[r2SCAN meta-GGA] Dy3Ni4Sn4 intermetallic (space group Immm): crystal density = 9.27 g/cm³, energy above the convex hull of competing phases = 46 meV atom⁻¹, density of states at the Fermi level = 0.66 per eV per atom
[the study of doping limits (r2SCAN+rVV10, against HSE06's band edges)] ordered AlSb0.75As0.25 (space group I-42m): CBM energy minus n-type Fermi-level pinning energy = -0.25 eV, lowest Fermi level attainable by p-type doping, referenced to the VBM = -0.45 eV
[r2SCAN, against HSE06's band edges] pyrite platinum dinitride, titanium at the platinum position: acceptor charge transition level referenced to the VBM = 1.48 eV, energy separation between the deepest defect level and the nearest band edge = 0.97 eV
[r2SCAN meta-GGA] Ta4SiC2 (space group Cmcm), dilute Sb solute: dilute heat of solution of Sb = 2.47 eV, E_sol(Sb) at the solubility limit = 2.47 eV, Sb-induced volume change per dopant atom = 9.0 Å³
[HSE06 hybrid DFT] CsBi2CuS4 (space group Cmc21): calculated lowest direct bandgap = 1.27 eV, calculated band-gap energy (incl. SOC) = 0.63 eV
[a search for surface states (r2SCAN)] RuSbS (space group P21/c) (remark: may differ on a face or cut of like energy): calculated surface electronic gap from a semilocal exchange-correlation functional = 0.35 eV
[G0W0@r2SCAN (with r2SCAN's spin-orbit coupling added)] AlTaO4 (aluminium tantalate) (space group Cmmm): calculated lowest direct G₀W₀ quasiparticle gap including SOC = 4.09 eV, calculated G₀W₀+SOC gap difference Eg(direct) − Eg(fundamental) = 0.00 eV
[r2SCAN meta-GGA] Ni2GaS3 (nickel gallium sulfide) (space group Cc), (13-1) surface: surface energy = 0.60 J/m²
[r2SCAN+rVV10, against HSE06's band edges] β-lead monoxide (space group Pbcm), lithium at the lead position: donor level below the CBM = 2.57 eV, acceptor charge transition level referenced to the VBM = 0.46 eV, energy separation between the deepest defect level and the nearest band edge = 0.46 eV
[vdW-DF-cx] Gd2Te5 (gadolinium telluride) (space group Cmcm) (remark: the magnetic order is undecided): maximum local magnetic moment = 6.94 μ_B, magnetisation μ0M = 0.00 T, unsigned degree of spin polarisation at EF = 0.00 %, energy of the lowest non-ferromagnetic order relative to the ferromagnetic state = -3 meV per magnetic atom
[r2SCAN meta-GGA] Cu2O (dicopper oxide) (space group Fm-3m), spin-unpolarized: ΔEf = 0.06 eV atom⁻¹ [lab value: Cu2O (α): formation enthalpy -166.69 kJ/mol, or -0.57588 eV/atom (298 K)]
[r2SCAN meta-GGA] Ti3N2 (titanium nitride) (space group R-3c), helium interstitial: binding energy for single-He insertion = -2.86 eV, partial atomic volume of a single added He atom = 3.2 Å³, M_tot(host cell + one He atom) − M_tot(host cell) = 0.00 μ_B
[r2SCAN meta-GGA] HfTi2P (hafnium titanium phosphide) (space group Cmcm), (130) surface (remark: on (130), N next to Hf and Ti, H to Hf): DFT-r2SCAN reaction barrier for NH3 dissociation from the adsorbed molecular precursor = 0.55 eV, ETS(NH3 dissociation, r²SCAN) = -0.672 eV
[r2SCAN meta-GGA] Ta3SiTe6 (space group Pnma): calculated VBM–CBM gap = 0.00 eV
[derived from r2SCAN, and from the RPA on the lowest face (on RPBE's orbitals, with r2SCAN's relaxation)] V6CoNi (space group Pm-3): shear modulus × atomic spacing / surface energy (RPA) = 8.2
[r2SCAN meta-GGA] UAl4 (space group Imma), (121) surface: vacuum work function = 3.91 eV
[r2SCAN+rVV10] Y4BiSe2 (yttrium bismuth selenide) (space group Cmcm): shear modulus = 29 GPa, modulus of elasticity = 76 GPa
[r2SCAN+rVV10] Zr5N2 (space group C2/c): crystal density = 6.67 g/cm³, energy above the convex hull of competing phases = 18 meV atom⁻¹, cohesive energy = 6.85 eV atom⁻¹, density of states at the Fermi level = 0.58 per eV per atom
[r2SCAN meta-GGA] PrTiN2 (praseodymium titanium nitride) (space group Pmmn) (remark: 4f moments left out): magnetic moment per atom = 0.00 Bohr magnetons per atom
[a search for surface states (r2SCAN)] CaTi2SnO6 (space group Pmn21) (remark: may differ on a face or cut of like energy): calculated total in-gap energy width of surface states = 0.00 eV, calculated extension of filled surface states into the gap from the valence band edge = 0.00 eV, calculated in-gap extent of unoccupied surface states below the bulk CBM = 0.00 eV
[r2SCAN+rVV10] α-quartz beryllium difluoride(20-21) surface (space group P3121): surface energy = 0.93 J/m²
[r2SCAN meta-GGA] scheelite-type sodium rhenate(VII): magnetic moment per atom = 0.00 Bohr magnetons per atom
[the study of doping limits (r2SCAN, against HSE06's band edges)] BeAg2SiS4 (space group I-4): CBM energy minus n-type Fermi-level pinning energy = 1.68 eV, lowest Fermi level attainable by p-type doping, referenced to the VBM = 0.20 eV, larger of the n-type and p-type doping limits = 1.68 eV
[r2SCAN+rVV10] YInSe3 (yttrium indium selenide) (space group R3m), neutral selenium vacancy defect, Se-rich: energy of formation = 2.24 eV
[r2SCAN+rVV10] ScSb3Te6 (space group R-3m): calculated smallest direct bandgap minus fundamental bandgap of an isolated layer = 0.23 eV, isolated-layer ionization energy IE (work function if metallic) = 5.30 eV, vacuum level offset ΔE_vac between the two sides of an isolated layer = 0.00 eV, calculated band gap shift of the free-standing single layer relative to the bulk = 0.16 eV, net magnetic moment per unit area of a freestanding monolayer = 0 μB per nm²
[r2SCAN+rVV10] M'-YTaO4 (space group P2/c): energy separation to the next conduction band at the CBM = 0.53 eV, minimum VB1–VB2 splitting over states near the VBM = 0.11 eV, minimum eigenvalue of the hole effective-mass tensor = 1.33 m_e, effective hole mass mh* along the direction of largest mass = 4.52 m_e, depth of the highest opposite-spin valence state below the valence band maximum = 0.00 eV, energy separation to the next band at the valence band maximum = 0.17 eV
[r2SCAN+U] Sr7Cu8FeO16 (strontium copper iron oxide) (space group Fmm2): crystal density = 5.72 g/cm³, energy above the convex hull of competing phases = 80 meV atom⁻¹
[r2SCAN meta-GGA] Mg2Al7 intermetallic (space group C2/m), (40-3) surface: surface energy = 0.93 J/m²
[r2SCAN meta-GGA] Sm3Co2Ge3 (space group Cmcm): ΔEf = -0.69 eV atom⁻¹
[r2SCAN meta-GGA] K2Se2O7 (space group C2/c): crystal density = 3.20 g/cm³, energy above the convex hull of competing phases = -32 meV atom⁻¹, cohesive energy = 3.63 eV atom⁻¹
[HSE06 with spin-orbit coupling where it matters, at 300 K] Y3InO6 (yttrium indium oxide) (space group R-3): HSE06 electron DOS mass = 0.46 m_e
[r2SCAN meta-GGA] Sc3Co7B2 (scandium cobalt boride) (space group R-3m): crystal density = 6.58 g/cm³, energy above the convex hull of competing phases = 30 meV atom⁻¹, cohesive energy = 5.14 eV atom⁻¹, density of states at the Fermi level = 0.46 per eV per atom